First-principles data

Task: estimate the r2SCAN+rVV10 result for the reaction [C6H5N]H* + Y(MeCp)3 → [C6H5N]Y(MeCp)2* + MeCpH (Y(MeCp)3 = tris(methylcyclopentadienyl)yttrium) at a full inhibitor layer of aniline (bound by aniline + OH* → C6H6N* + H2O; 4.2 per nm²), less one molecule per cell, on amorphous HfO₂ surface bearing 6.7 OH groups per nm² (surface cell area 1.19 nm²) (remark: an unconfirmed saddle; one patch of a glass that a learned potential made).
Answer: transition-state H–C distance (reacting atoms) 1.24 Å, transition-state Y–N distance (reacting atoms) 2.99 Å, transition-state N–H distance (reacting atoms) 1.64 Å, shortest of the 5 reacting Y–C distances at the transition state 2.79 Å and maximum reacting Y-C separation at the transition state among 5 3.09 Å

Q: What does transition-state theory on rev-vdW-DF2//r2SCAN+rVV10 give for the reaction Mo(CO)6 → Mo(CO)5* + CO* at a full inhibitor layer of benzotriazole (bound by benzotriazole → C6H4N3* + ½ H2; 5.0 per nm²), less one molecule per cell, on clean TiN(100) (at a gas pressure of 10 Pa, in a 1.78 nm² simulation cell) (remark: not checked against measurements; a higher saddle may lie on the way; a structure isn't fully relaxed; with estimated vibrations)?
A: The log10(k_rev/s⁻¹) at 250 °C is -2.0.

Task: estimate the optB88-vdW//r2SCAN+rVV10 result for the reaction Co(CO)3(NO) → Co(CO)2(NO)* + CO at a full inhibitor layer of (dimethylamino)trimethylsilane (bound by SiMe3(NMe2) + H* → SiC3H9* + C2H7N; 0.7 per nm²) on SiOCH, modeled as methylated amorphous SiO₂ with 2.8 Si-CH₃ and 1.4 OH per nm² (surface cell area 1.45 nm²) (remark: not checked against measurements; one patch of a glass that a learned potential made; the slab may have a lower form).
Answer: ΔE_rxn (separated reactants → adsorbed products) 0.64 eV and reaction energy from the separated reactants to the separated products 0.87 eV